r2SCAN gives Ti2AlC (P63/mmc, no. 194) (MAX phase, [-12-10] shear in the (10-10) plane with the other five stress components relaxed) an energy increase ΔE relative to the unsheared crystal at 21% shear strain of 219.2 meV per atom, an energy increase ΔE relative to the unsheared crystal at 22.8% shear strain of 250.0 meV per atom and an energy increase ΔE relative to the unsheared crystal at 24.5% shear strain of 280.1 meV per atom.

r2SCAN gives zinc oxide (P63mc, no. 186) (wurtzite-type, equal biaxial tensile strain parallel to (11-20), out-of-plane lattice parameter optimized) a strain energy Es at biaxial strain ε = 15% of 333.8 meV per atom and a strain energy Es at biaxial strain ε = 16% of 362.7 meV per atom.

r2SCAN gives titanium disilicide (Fddd, no. 70) (C54-type, b < a < c, compressive loading in the [100] direction, all other stress components zero) a deformation energy (0.8% compressive strain) of 0.9 meV per atom, a deformation energy (2% compressive strain) of 6.0 meV per atom, a deformation energy (4% compressive strain) of 25.5 meV per atom, a deformation energy (6% compressive strain) of 61.1 meV per atom, a deformation energy (8% compressive strain) of 115.2 meV per atom and a deformation energy (10% compressive strain) of 190.4 meV per atom.

r2SCAN gives CuBe (Pm-3m, no. 221) (fully relaxed (110)[1-11] shear deformation) an energy increase ΔE relative to the unsheared crystal at 17.5% shear strain of 30.9 meV per atom and an energy increase ΔE relative to the unsheared crystal at 19.2% shear strain of 35.9 meV per atom.

r2SCAN gives boron nitride (P63mc, no. 186) (WZ, [10-10] tension, other σij = 0) an elastic strain energy per atom under a tensile strain of 1% of 1.7 meV per atom, an elastic strain energy per atom under a tensile strain of 2.5% of 10.4 meV per atom, an elastic strain energy per atom under a tensile strain of 5% of 39.6 meV per atom, an elastic strain energy per atom under a tensile strain of 7.5% of 84.2 meV per atom, an elastic strain energy per atom under a tensile strain of 8.8% of 110.9 meV per atom and an elastic strain energy per atom under a tensile strain of 10% of 139.7 meV per atom.

r2SCAN gives platinum cobalt oxide (R-3m, no. 166) (delafossite structure, in shear on (0001) along [0-110], other stresses relaxed) (remark: run without spin, though a magnetic state lies lower at the highest stress) an energy increase ΔE relative to the unsheared crystal at 1.4% shear strain of 0.5 meV per atom, an energy increase ΔE relative to the unsheared crystal at 3.5% shear strain of 3.3 meV per atom, an energy increase ΔE relative to the unsheared crystal at 7% shear strain of 13.4 meV per atom, an energy increase ΔE relative to the unsheared crystal at 10.5% shear strain of 30.6 meV per atom, an energy increase ΔE relative to the unsheared crystal at 14% shear strain of 55.3 meV per atom and an energy increase ΔE relative to the unsheared crystal at 17.5% shear strain of 88.0 meV per atom.

r2SCAN predicts that SiC (F-43m) (in uniaxial strain normal to (100), lateral lattice held) has an elastic strain energy per atom under a tensile strain of 1.2% of 1.9 meV per atom, an elastic strain energy per atom under a tensile strain of 3% of 11.8 meV per atom, an elastic strain energy per atom under a tensile strain of 6% of 46.7 meV per atom, an elastic strain energy per atom under a tensile strain of 9% of 103.6 meV per atom, an elastic strain energy per atom under a tensile strain of 12% of 181.4 meV per atom and an elastic strain energy per atom under a tensile strain of 15% of 278.6 meV per atom.

r2SCAN gives an ordered alloy with chromium at a site fraction x = 1/16 on the tungsten sublattice of tungsten (Im-3m, no. 229) (neutral W15Cr supercell, space group Pm-3m, uniaxial tension along [100], transverse stresses relaxed) (remark: run without spin, though a magnetic state lies lower at the highest stress) an elastic strain energy per atom under a tensile strain of 15% of 304.4 meV per atom, an elastic strain energy per atom under a tensile strain of 17.5% of 373.8 meV per atom and an elastic strain energy per atom under a tensile strain of 20% of 438.6 meV per atom.

r2SCAN gives an ordered alloy with fluorine at a site fraction x = 1/8 on the nitrogen sublattice of titanium nitride (Fm-3m, no. 225) (neutral Ti8N7F cell of symmetry Fm-3m, in tension along [100], other stresses relaxed) an elastic strain energy per atom under a tensile strain of 1% of 1.4 meV per atom, an elastic strain energy per atom under a tensile strain of 2.5% of 8.2 meV per atom, an elastic strain energy per atom under a tensile strain of 5% of 29.3 meV per atom, an elastic strain energy per atom under a tensile strain of 7.5% of 59.5 meV per atom, an elastic strain energy per atom under a tensile strain of 10% of 95.4 meV per atom and an elastic strain energy per atom under a tensile strain of 12.5% of 133.7 meV per atom.

r2SCAN predicts that cobalt aluminide (Pm-3m, no. 221) (fully relaxed (123)[11-1] shear deformation) (remark: run without spin, though a magnetic state lies lower at the highest stress) has an energy increase ΔE relative to the unsheared crystal at 21% shear strain of 173.0 meV per atom, an energy increase ΔE relative to the unsheared crystal at 24.5% shear strain of 221.7 meV per atom, an energy increase ΔE relative to the unsheared crystal at 26.2% shear strain of 245.9 meV per atom and an energy increase ΔE relative to the unsheared crystal at 28% shear strain of 269.2 meV per atom.

r2SCAN gives CdSe (P63mc) (wurtzite structure, in tension along [10-10], other stresses relaxed) an elastic strain energy per atom under a tensile strain of 15% of 85.3 meV per atom, an elastic strain energy per atom under a tensile strain of 17.5% of 113.4 meV per atom, an elastic strain energy per atom under a tensile strain of 19.3% of 134.4 meV per atom, an elastic strain energy per atom under a tensile strain of 20% of 143.0 meV per atom, an elastic strain energy per atom under a tensile strain of 20.6% of 150.3 meV per atom and an elastic strain energy per atom under a tensile strain of 21.2% of 157.5 meV per atom.

r2SCAN gives an ordered alloy with osmium at a site fraction x = 1/16 on the ruthenium sublattice of ruthenium (P63/mmc, no. 194) (neutral Ru15Os supercell, space group P-6m2, uniaxial tension along [0001], all other stress components relaxed) an elastic strain energy per atom under a tensile strain of 1% of 2.4 meV per atom, an elastic strain energy per atom under a tensile strain of 2.5% of 14.9 meV per atom, an elastic strain energy per atom under a tensile strain of 5% of 57.1 meV per atom, an elastic strain energy per atom under a tensile strain of 7.5% of 122.7 meV per atom, an elastic strain energy per atom under a tensile strain of 8.8% of 162.9 meV per atom and an elastic strain energy per atom under a tensile strain of 10% of 206.7 meV per atom.

r2SCAN gives tantalum trialuminide (I4/mmm, no. 139) (D0_22, uniaxial-strain loading perpendicular to (001), no lateral relaxation) (remark: past the first instability in r2SCAN) an elastic strain energy per atom under a tensile strain of 18% of 336.7 meV per atom, an elastic strain energy per atom under a tensile strain of 21% of 429.2 meV per atom, an elastic strain energy per atom under a tensile strain of 24% of 523.9 meV per atom, an elastic strain energy per atom under a tensile strain of 27% of 618.9 meV per atom and an elastic strain energy per atom under a tensile strain of 30% of 712.3 meV per atom.

r2SCAN gives disilicon dinitride oxide (Cmc21, no. 36) (sinoite structure, axes c < b < a, shear on (100) along [001], other stresses relaxed) an energy increase ΔE relative to the unsheared crystal at 21% shear strain of 106.4 meV per atom, an energy increase ΔE relative to the unsheared crystal at 24.5% shear strain of 145.2 meV per atom, an energy increase ΔE relative to the unsheared crystal at 28% shear strain of 189.7 meV per atom, an energy increase ΔE relative to the unsheared crystal at 31.5% shear strain of 238.6 meV per atom, an energy increase ΔE relative to the unsheared crystal at 32.4% shear strain of 252.1 meV per atom and an energy increase ΔE relative to the unsheared crystal at 33.2% shear strain of 263.8 meV per atom.